First-principles data

Task: estimate the r2SCAN+rVV10 result for a Cl atom (bonded to As of the surface) of reacted Cl2 (split into Cl (on As) and Cl (on Ga)) on clean GaAs(110) (adsorbed at an areal density of 0.74/nm²) (remark: other products may be lower).
Answer: length of the Cl-As bond to the substrate 2.21 Å and height along the surface normal, measured from the adsorbate-free slab's topmost heavy atom 1.2 Å